H-passivated 4H-SiC(000-1), one H on each outermost C, after 12.2 H per nm² have been taken up, reaction H(g) → H(surface), 0.98 nm² cell by r2SCAN+rVV10 (remark: this method missed its lab check on metals; a rebuilt layer, which a real surface needn't reach; on the hexagonally stacked one of this polytype's two terraces) → coverage-averaged reaction energy, 0 → this coverage -2.25 eV